Calculated properties

r2SCAN run on niobium disilicide in #180, Li replacing Nb, rich limits set by the pure elements or spontaneous vacancies, ignoring other compounds (remark: not checked against measurements) finished: solution energy (Nb-rich, Li from bulk Li) = 2.68 eV, solution energy (Si-rich, Li from bulk Li) = 1.08 eV